Calculated properties

| Crystal | Space group | Theory | Remark | Result |
|---|---|---|---|---|
| Cd2 Fr2 S3 | C2/m, No. 12 | r2SCAN+rVV10 | - | field gradient Vzz (Fr) -21.5 ×10²¹ V/m²; field gradient's asymmetry (Fr) 0.94; field gradient Vzz (Cd) 5.35 ×10²¹ V/m²; field gradient's asymmetry (Cd) 0.42 |
| H12 N6 Ni1 O4 | C2/m, No. 12 | r2SCAN+U+rVV10 | - | mean Bader basin volume (Ni) 9.3 Å³; mean Bader basin volume (O) 15.2 Å³; mean Bader basin volume (N) 12.5 Å³; mean Bader basin volume (H) 3.3 Å³ |
| ordered NaGa0.5Al0.5S2 | I-4, No. 82 | r²SCAN | - | electron density of states mass 0.33 m_e; effective density of conduction states at 300 K 4.7e+18 per cm³; distance to the next conduction band 0.66 eV; hole mass 1.0 m_e; hole density of states mass 1.0 m_e; effective density of valence states at 300 K 2.6e+19 per cm³ |
| C15H10N2O2S | Cc, No. 9 | r2SCAN+rVV10 | - | electrons per atom (filled shells, C 2p) 2.7; band centre from the valence band top (filled shells, C 2p) -5.09 eV; electrons per atom (filled shells, H 1s) 0.7; band centre from the valence band top (filled shells, H 1s) -5.98 eV; electrons per atom (filled shells, O 2p) 4.4; band centre from the valence band top (filled shells, O 2p) -4.26 eV |
| K3 O12 U4 | R-3m, No. 166 | r2SCAN+U | - | net moment 0.0 μB/atom |
| Fr2K2OI2 | I4/mmm | r2SCAN+rVV10 | - | electron density of states mass 0.32 m_e; effective density of conduction states at 300 K 4.5e+18 per cm³; distance to the next conduction band 0.55 eV; hole mass 5.1 m_e; hole density of states mass 6.2 m_e; effective density of valence states at 300 K 3.9e+20 per cm³ |
| Cr12 Ga2 S24 Zn3 | I-4m2, No. 119 | r²SCAN | - | net moment 0.3 μB/atom |
| Hf1 In1 Sc3 | P21/m, No. 11 | r²SCAN | - | nearest neighbours (Sc–Hf) 3.06 Å; nearest neighbours (Sc–In) 3.11 Å |
| I1 Pt1 Te2 | C2/m, No. 12 | r2SCAN+rVV10 | - | permittivity at 633 nm (ε1) 9.9; permittivity at 633 nm (ε2) 21 |
| NaTm(CO3)2 | C2/c | r²SCAN | - | electron density of states mass 1.1 m_e; effective density of conduction states at 300 K 3e+19 per cm³; distance to the next conduction band 0.82 eV; hole mass 2.6 m_e; hole density of states mass 4.1 m_e; effective density of valence states at 300 K 2.1e+20 per cm³ |
| As3 Ti4 | I-43d, No. 220 | r²SCAN | metallic, and in good metals electrons carry most of the heat | electronic thermal conductivity by Wiedemann Franz at 300 K 6.2 W/(m K); bulk over shear modulus 1.82; longitudinal sound speed 6.31 km/s; transverse sound speed 3.55 km/s; mean sound speed 3.95 km/s; Debye temperature 466 K; minimum lattice thermal conductivity 1.2 W/(m K) |
| Ba4 Ce1 S6 | R-3c, No. 167 | r2SCAN+rVV10 shifted to the HSE06 gap | - | refractive index at 589 nm (across c) 2.42; refractive index at 589 nm (along c) 2.44 |